Simulation summary

Ni3Ge4 (C2/m) by r2SCAN => elastic constant (C46) 11.9 GPa
Zr2ZnGa (P4/mmm, no. 123) by r2SCAN => mean interband ε2 from 800 to 2500 nm 33